Calculated properties

Compound; Symmetry; System; lab value; Theory; Result
AlSbSeZn; Pmn2_1; -; -; r²SCAN+rVV10; "crystallographic density Dx 4.74 g/cc; decomposition energy ΔEd (compound minus competing phases) 19 meV atom⁻¹; energy of cohesion 3.25 eV atom⁻¹"
tellurium(IV) oxide; P2_12_12_1; (1 0 0)-oriented surface; -; r²SCAN+D4; E_surf 0.51 J/m2
BCuLi2N2; P4_2/mnm; -; -; r²SCAN+rVV10; magnetic moment 0.00 μB/atom
LiO6ScTi2; Pmc2_1; -; -; hybrid DFT (HSE06); theoretical smallest direct gap 4.95 eV
OsReRu; Ama2; (1 0 0)-oriented surface; -; DFT (r2SCAN); vacuum work function 4.98 eV
indium trifluoride; R-3c; -; -; DFT (r2SCAN); "hole effective mass in the lightest direction 5.20 m_0; largest principal effective mass of holes 6.39 m_0; magnitude of the exchange splitting of the valence band edge 0.00 eV; splitting between the top two valence bands at the VBM 0.07 eV"
Li6Mg2Se6Sn; R-3; carriers: holes; -; HSE06 with spin-orbit coupling where it matters, averaged at 300 K, over all directions; average hole effective mass (HSE06) 1.11 m_0
lanthanum monotelluride; P6_3/mmc; spin-orbit: if heavy; -; the Boltzmann equation for a metal (r²SCAN, scaled by Ziman's formula, with PBEsol's spin-orbit correction); electrical resistivity due to phonon scattering at 77 K in the Ziman approximation, using r2SCAN with any correction for spin-orbit interaction 8.80 μΩ cm
Ga19P7Se13; Cm; -; -; r²SCAN+rVV10; V/N 22.9 Å3/atom
Ge2SSe; Pmn2_1; -; -; r²SCAN+D4; crystallographic density Dx 4.70 g/cc
GaGeLiO4; P4_122; temperature: 300; -; Boltzmann equation in r²SCAN; "average κL at 300 K (BTE, r2SCAN) 13.29 W/(m K); smallest principal value of the lattice thermal conductivity tensor at 300 K calculated with the r²SCAN functional 13.1 W/(m K); lattice thermal conductivity anisotropy ratio κ_max/κ_min at 300 K (BTE, r2SCAN) 1.03; average phonon broadening relative to mode frequency at 300 K from the BTE with the r2SCAN functional 1.45 %; off-diagonal fraction κOD/κL at 300 K (BTE, r2SCAN) 3.90 %"
In4Sn3; R-3m; -; -; DFT (r2SCAN); E_form 0.06 eV atom⁻¹
magnesium monosulfide; F-43m; -; -; HSEsol; magnetic moment 0.00 μB/atom
CdGa4P4S; R3m; -; -; DFT (r2SCAN); high-frequency dielectric constant ε∞ (r2SCAN) 8.63
Ba3WO6; P21/c; -; -; r²SCAN+U; bulk modulus K 93 GPa
BiIr2Y5; I4/mcm; -; -; r²SCAN, from the Fermi surface; average unscreened plasma frequency 2.21 eV
Zr2Ir; I4/mcm; -; -; DFT (r2SCAN); "second-highest principal plasma energy divided by the highest 1; solar-weighted absorptance of a planar surface 41 %; visible light transmittance of a film 10 nm thick 20 %; −ε1/ε2 at 633 nm 0.00; spectral reflectance at 633 nm 55 %; variation of reflectance R with polarisation at 633 nm 3 points"
InRh2Sc; P6_3/mmc; (20-23)-oriented surface; -; DFT (r2SCAN); E_surf 1.40 J/m2
NiO2Pd; R-3m; -; -; DFT (r2SCAN); E_form -0.90 eV atom⁻¹
LaNa6Sb3; R-3m; temperature: 900, bands: hse06, carriers: electrons, doping: 19; -; derived from AMSET without the carriers' screening of phonons (r²SCAN's bands fitted to HSE06's, with spin-orbit coupling), and from the phonons' Boltzmann equation (r²SCAN); maximum n-type thermoelectric figure of merit at 900 K (κL scaled from 300 K) 1.62
As5GaZn2; I-42m; NSP calculation; -; DFT (r2SCAN); bulk modulus K 68 GPa
Ta3O6(BO3); Imma; -; -; hybrid DFT (HSE06); E_form -2.82 eV atom⁻¹
Re3Ti4; I4/mmm; -; -; DFT-PBEsol; "G 75 GPa; Young modulus 199 GPa"
ScAgCd; I4mm; -; -; r²SCAN+rVV10; V/N 19.5 Å3/atom
BiFe4La3O12; R3; -; -; r²SCAN+U; V/N 12.2 Å3/atom
MgS5Zn4; Cmc2_1; -; -; r²SCAN+rVV10; theoretical band gap Eg 3.02 eV
BSb3N; P321; wavelength: 633, thickness: 10; -; DFT-PBEsol; "minimum plasma frequency over polarization directions 0.05 eV; second-highest principal plasma energy divided by the highest 1; optical transmission window width above the lowest-energy plasmon 0.00 eV; spectral reflectance at 633 nm 85 %; −ε1/ε2 at 633 nm 2.04; CIELAB L* 92"
cubic indium mononitride; -; -; InN (wurtzite, P63mc): bulk modulus = 144 GPa (X-ray diffraction); r²SCAN+rVV10; bulk modulus K 143 GPa
AgNbO6PbZr; R3; -; -; hybrid DFT (HSE06); theoretical smallest direct gap 4.23 eV
B2Ta3; Cmmm; spin-orbit: if heavy; -; Ziman's formula (on r²SCAN's electron-phonon coupling, with PBEsol's spin-orbit correction); r2SCAN phonon-limited temperature coefficient of resistivity α at 300 K with any correction for spin-orbit coupling 0.408 % per K
CeHfSbO6; P312; temperature: 300; -; Boltzmann equation in r²SCAN; "average phonon broadening relative to mode frequency at 300 K from the BTE with the r2SCAN functional 1.25 %; off-diagonal fraction κOD/κL at 300 K (BTE, r2SCAN) 2.24 %"
mercury titanate; R-3; -; -; hybrid DFT (HSE06); magnetic moment 0.00 μB/atom